DFT results

hybrid DFT (HSE06) gives Al on Hf's site next to Al on Hf's site in HfO2 (Pca21) (charge -1, spin 1/2, about C1 symmetry, nucleus: O with 1 Al at 1.87 Å and 2 Hf at 2.15 to 2.26 Å, 2.85 Å from the atom with the most spin) (remark: this charge is never the stable one; the electron may be partly the host's own) a p-projected spin magnetization within the atom's PAW sphere of 0.027 electrons. DD-PBE0 on HSE06 geometries predicts that a Mg–Ge defect pair (Mg_Si–Ge_Si) in beta-silicon nitride (charge -1, spin 1/2, about Cs symmetry, nucleus: Si with 4 N at 1.72 to 1.73 Å, 1.73 Å from the atom with the most spin) has a spin-up minus spin-down electron count in the atom's Voronoi cell of 0.005 electrons. r²SCAN with HSE06 band edges gives a Rh substitutional on Al (Rh_Al) in Al8SbAs7 (#216) (ordered alloy, 16e site, first shell of 3 As and 1 Sb atoms, mean neighbour distance 2.49 Å) a lowest stable net charge of -1 e. r²SCAN on HSE06 geometries predicts that a Zn substitutional on Si (Zn_Si) in 3C-silicon carbide (#216) (3C phase, defect charge 0, total spin 1, near-C3v symmetry) has a combined contribution of all carbon atoms to the net spin magnetisation of 1.77 electrons, a combined contribution of all silicon atoms to the net spin magnetisation of 0.07 electrons and a combined contribution of all zinc atoms to the net spin magnetisation of 0.15 electrons. harmonic transition-state theory on rev-vdW-DF2 gives CCHCHCC(ads) → CHCHC(ads) + C2(ads) on η2-phase CuAl(001), Al/Cu-terminated, Miller indices referred to axes b < c < a (remark: this method missed its lab check on barriers) a log10 of the forward rate constant in s⁻¹ at 200 °C of -4.7, a log10 of the forward rate constant in s⁻¹ at 300 °C of -1.7, a log10 of the forward rate constant in s⁻¹ at 400 °C of 0.4 and a log10 of the reverse rate constant in s⁻¹ at 300 °C, per site at unit coverages of 8.4. DFT (r2SCAN) gives an O atom (bonded to 2 In and 2 Zn; 3.31 Å from the defect) at interstitial H (charge -1; as a hydroxyl; nearest metals Zn at 2.4 Å, In at 2.5 Å, Zn at 2.6 Å, In at 2.8 Å and In at 3.1 Å) in amorphous In-Zn oxide (In:Zn = 2:1) (remark: such values missed their lab check; a learned potential made the glass; metals trap two of the electrons, and in HSE06 such forms are almost never as stable as charge +1; includes a lasting rearrangement of the glass) a ¹⁷O quadrupole coupling C_Q (eQV_zz/h) of 2.29 MHz and an asymmetry η_Q of the quadrupole coupling tensor of 0.54. DFT (r2SCAN) predicts that a H–Si defect pair (H_i–Si_La) in A-type lanthanum oxide (q = -2) (remark: such values missed their lab check, which had only other elements) has an initial-state shift in La 3d core-electron binding energy (ΔCEBE) from its perfect-crystal value, for a single atom 5.1 Å from the defect center of -0.38 eV and an initial-state shift in La 3d core-electron binding energy (ΔCEBE) from its perfect-crystal value, for a single atom 7.3 Å from the defect center of -0.34 eV. DFT (r2SCAN) gives O trapped at a vacancy of N in titanium aluminum nitride Ti2AlN (#194) (O coordination: 6 Ti, incl. E_f(V_N) vs. elemental N, O source: O2 gas) (remark: not checked against measurements) a solution energy without ZPE correction of -1.25 eV and a ZPE-corrected solution energy of -1.21 eV. LAK on r²SCAN geometries predicts that an O atom (bonded to 1 In and 2 Ga; 2.73 Å from the defect) at an O vacancy holding one H (charge +1; as H on metal; the missing O was bonded to 1 In and 2 Ga; nearest metals Ga at 1.9 Å, Ga at 2.5 Å, In at 2.6 Å, In at 2.9 Å and Ga at 3.6 Å) in amorphous indium gallium oxide with an atomic In:Ga ratio of 2:1 (remark: such values missed their lab check; a learned potential made the glass) has a ¹⁷O quadrupole coupling C_Q (eQV_zz/h) of 5.12 MHz. LC-ωPBE-D3(BJ)/SMD//B3LYP-D4 with no outer waters predicts that the aqueous-phase complexation reaction TaO(OH)3(H2O)2 + C6H9N3O2 ⇌ TaO(C6H8N3O2)(OH)2 + 3 H2O (ligand, in any protonation state: L-histidinate) (remark: not checked against measurements, and ωB97M-V/SMD's mean absolute error on binding constants is 9.3 log units) has a log K value for the reaction at 25 °C of 12.1. PBEsol + harmonic transition-state theory on rescaled r²SCAN geometries and vibrations gives I_i migration in cobalt monosilicide (CoSi) (#198) (at the energy minimum I displaces one Si atom and sits on its lattice site) (remark: not checked against measurements; the small cell strains the interstitial, raising its energy; the small cell strains the saddle, raising its energy; one saddle of the network is mostly a move of host atoms, with an assumed prefactor; most of the impurity would be trapped at vacancies, so a measured diffusivity would be lower) a log10 of the diffusion coefficient in m²/s at 100 °C of -43.5, a log10 of the diffusion coefficient in m²/s at 400 °C of -27.6, a log10 of the diffusion coefficient in m²/s at 800 °C of -20.3, an Arrhenius activation energy E_a of diffusion at 400 °C of 2.63 eV and a log₁₀[D₀/(m² s⁻¹)] at 400 °C of -7.9. HISS gives a N–B defect pair (N_Si–B_Si) in silicon (Si) (spin-polarized, total moment 0 μB at charge state 0 and 1 μB at charge state -1) (remark: from an extrapolated curve; such barriers missed their lab check, and real ones can be far lower) a classical hole capture barrier at charge -1 from the configuration coordinate diagram of 2.26 eV. B3LYP-D4/C-PCM gives the first intermediate in the aqueous cleavage of the Si-Si bond of Si(SiH3)(OH)2-SiH3 (a cluster model of silicon) by OH⁻ (4 further explicit waters, etchant at 1 mol/L, associative path; at this point: adduct) a silicon–silicon separation along the bond to the leaving group of 2.368 angstrom. r²SCAN ΔSCF on r²SCAN+rVV10 geometries gives a W atom (in Cl4W; bonded to 4 Cl, and to N and Ti of the surface) of reacted WCl6 (split into Cl4W (on N and Ti) and 2 × Cl (on Ti)) on bare TiN(100) surface (at a coverage of 0.86/nm²) (remark: its lab check passed, but had no case like this; its calibration, in a metal, may not carry over; other products may be lower; less sure for a transition metal in a compound) a W 4f7/2 core-level binding energy relative to E_F (calibrated against one experimental peak) of 31.85 eV. DFT-LDA gives an α-In2Se3-type monolayer of GaInS3 (S-Ga-S-In-S from the bottom) (the polar form is the one with its fourfold metal below, in a form that is polar, but stacked as AbBaC, on its own relaxed lattice) (remark: not checked against measurements) a relative energy with respect to the polar structure of 4.99 meV per 5-atom cell. ωB97X-D3(BJ) gives the gas-phase reaction ZnCl2 + (CH3)2NNH2 → Zn(CH3N(CH3)NH)Cl + HCl a r(Zn–Cl) of the reacting bond in the first reactant of 2.08 angstrom, a Mayer bond order in reactant 1 of the Zn–Cl bond involved in the reaction of 1.10, a Hirshfeld charge of Zn in the first reactant of 0.56 e, a length of the reacting H–N bond in the second reactant of 1.01 angstrom and a Mayer bond order in reactant 2 of the H–N bond involved in the reaction of 0.99. PW6B95-D3(BJ)//ωB97X-D3(BJ) gives the gas-phase formation of SiHBr3 and GeH3Br from SiBr4 and GeH4 via ligand exchange (remark: not checked against measurements) a reaction enthalpy ΔH_r (298 K) of 5.7 kJ/mol. RPBE predicts that migration of gallium in the plane of the coincidence interface between Rh(111) and the Ti-terminated (111) face of TiN (16:13 surface unit cells, twist angle 13.9°, in-plane strain in TiN of -0.4% and -0.4%) (remark: the same calculation in r2SCAN missed its lab check; an idealized interface; metastable, as the host can rebuild around the defect) has a segregation energy referenced to the solute's lowest-energy site in bulk Rh (negative values favor segregation) of -0.10 eV. PBEsol ΔSCF on r²SCAN+rVV10 geometries predicts that an F atom (bonded to W, and to Al of the surface; one of 2 alike) of intact adsorbed WF6 on bare a-Al2O3 (at a coverage of 0.90/nm²) (remark: not checked against measurements; one small patch, and a learned potential made the glass; partly dissociated, with a bond stretched by over 18%; at best metastable, as a reacted form is lower) has a F 1s BE shift (reference: F attached to W in WF6 vapor) of -1.11 eV. optB86b-vdW gives a bilayer of SnSSe (Se-Sn-S from the bottom) on ZrS2 in AbC CaB stacking (sites lettered from the bottom, anions in capitals, strained to a common lattice) (remark: not checked against measurements) an electrostatic potential difference (vacuum above minus vacuum below) of -175.8 mV. hybrid DFT (HSE06) predicts that F on O's site next to F on O's site in cubic Y2O3 (Ia-3) (charge +1, spin 1/2, about C1 symmetry, nucleus: O with 4 Y at 2.21 to 2.30 Å, 4.66 Å from the atom with the most spin) (remark: this charge is never the stable one) has an a_iso(¹⁷O) of -14.6 MHz, a ¹⁷O anisotropic hfi parameter (A∥ − a)/2 of -3.53 MHz, a spin-up minus spin-down electron count in the atom's Voronoi cell of 0.069 electrons, a site-projected net spin of s character (PAW sphere) of 0.002 electrons and a p-projected spin magnetization within the atom's PAW sphere of 0.014 electrons. r²SCAN+rVV10 gives one Nb atom adsorbed on a monolayer of h-BN (remark: this method missed its lab check on barriers; the search for paths was incomplete) a lowest hopping diffusion barrier of 0.360 eV. HSE06-D3(BJ)//r²SCAN+rVV10 gives the reaction Hf* + F* + HCl(g) → HfCl* + HF(g) at a top Hf atom (originally bonded to 6 F) on (-111) HfF4 (1.78 nm² surface cell) (remark: not checked against measurements) a ΔE_uptake of the ligand of 0.13 eV. detailed balance with unit sticking on optB88-vdW//rev-vdW-DF2 gives N2H4 on Rh(100) (remark: the same calculation in rev-vdW-DF2 missed its lab check on binding energies) a log10 of the thermal desorption rate constant k_des in s⁻¹ at 200 °C of 0.3, a log10 of the thermal desorption rate constant k_des in s⁻¹ at 300 °C of 3.2 and a log10 of the thermal desorption rate constant k_des in s⁻¹ at 400 °C of 5.2.